With TASK, we obtain for HfS6TiZr (space group Cm) (ε_[010] = -2.4%, uniaxial) a computed E_gap of 0.9 eV.
With HSE12s+SOC, we obtain for PtTiNb2S8 (space group P3m1) (+2.4% biaxial strain in the (0001) plane) a computed E_gap of 0.0 eV.